Calculated properties

Crystal  Symmetry  Case  Theory  Remark  Result
NaYP2S6  P-1  neutral vacancy on the Y sublattice, 40-atom supercell, referenced to the pure elements  r²SCAN+rVV10  doubtful: it includes the strain energy of another functional's geometry  formation energy E_f 9.4 eV
Fe3Ni7  C2/m  -  EAM (force field)  -  volume 10 Å³ per atom
Ba3Ir4Ge16  Fmmm  neutral Ge vacancy (site 1 of 4), 46-atom cell, from the pure elements  hybrid DFT (HSE06)  doubtful: it includes the strain energy of another functional's geometry  formation energy E_f 0.6 eV
Mg4IrRhSn2  P-6m2  Ni-for-Rh substitution, substituted fraction x = 1/4  HSEsol  -  DOS within ~0.4 eV of EF 0.255 states/eV per atom
Zn3In2Ge3N8  Cmm2  neutral Zn-on-Ge antisite defect (site 1 of 2), 32-atom supercell, referenced to the pure elements  DFT (PBEsol)  -  formation energy E_f 0.2 eV
ordered In0.75Ga0.25Se0.5S0.5  Pm  2D slab, layer number N = 1  rev-vdW-DF2  doubtful  electron affinity χ 4.8 eV
Ni6TiSi4  P-6m2  -  hybrid DFT (HSE06)  -  theoretical bandgap 0.0 eV
BaCoSi2  -  (100) film, about 10 Å thick (on the ordered crystal's own axes), with Ca for the outermost Ba  HISS  -  theoretical bandgap 0.0 eV
MnNi2  I41/amd  (1 0 1) surface plane, 10.4 Å slab  MEAM (force field)  -  surface energy 2.0 J/m2
CaSb2F12  C2  sheet, 2 layers  DFT-LDA  -  IP 11.0 eV
TeS2  C2  Bi-for-S substitution, substituted fraction x = 1/16  r²SCAN+rVV10  -  theoretical width of the largest electronic gap close to EF 0.885 eV; theoretical energy gap between occupied and unoccupied states 0.000 eV
Sc3IrGa5  P-62m  (10-10) surface plane, 17.1 Å slab  DFT (PBEsol)  -  electron work function 3.7 eV